First-principles data

| compound | space group | theory | result |
|---|---|---|---|
| TbAgAs2 | Pnma | DFT-r2SCAN | E_form -0.88 eV atom⁻¹ |
| Cs2MnSO4F3 | No. 14 | r²SCAN+U shifted to the HSE06 gap | n∞ 1.57; optical permittivity ε_opt 2.46; real refractive index (589 nm) 1.59; zero-frequency electronic birefringence Δn(0) 0.050; birefringence value (Δn) at λ = 589 nm 0.060; Abbe value 48 |
| FeCrYSi2 | No. 119 | DFT-r2SCAN | Y 4d PDOS per atom integrated over occupied states 2.2; centre of gravity of the occupied Y 4d states with respect to the Fermi energy -2.73 eV; Cr 3d PDOS per atom integrated over occupied states 5.2; centre of gravity of the occupied Cr 3d states with respect to the Fermi energy -1.91 eV; Fe 3d PDOS per atom integrated over occupied states 6.8; centre of gravity of the occupied Fe 3d states with respect to the Fermi energy -2.24 eV |
| MoCrLaCaO6 | No. 7 | r²SCAN+U | electric field gradient Vzz at Ca -2.00 ×10²¹ V/m²; electric field gradient asymmetry η at the calcium nucleus 0.42; absolute value of the nuclear quadrupole coupling constant of calcium 1.97 MHz; position of the highest-frequency peak in the calcium NQR spectrum 0.415 MHz; electric field gradient Vzz at La -10.0 ×10²¹ V/m²; electric field gradient asymmetry η at the lanthanum nucleus 0.74 |